At the DFT-PBEsol level, SrCuCo2F8 (010) (No. 65) (3.6 Å thick film) shows a specific surface energy of 0.37 J/m².

According to SCAN+rVV10, a neutral S-on-W antisite (S_W) in a sheet of ordered W0.5Mo0.5S2 (24 atoms per supercell, pure elements as reference) has an energy of formation of 6.09 eV.

According to HSE06+D3, a 2D sheet of ordered HfS1.5Te0.5 (No. 12) (thickness of 3 layers) has an energy of cleavage of 0.26 J/m².

At the DFT-PBEsol level, Sn substituting for Ga (Sn_Ga) (site 1 of 2) in Ga4Al3P7 (No. 44) (1 in every 8 substituted) shows a substitution energy E_sub of 1.62 eV.